{"formula": "Sn3NO4F3", "sg": "R3", "case": "at 10 GPa", "xc": "DFT (PBEsol)", "softest optical mode frequency at q = 0 (negative if unstable) [cm⁻¹]": 70.68}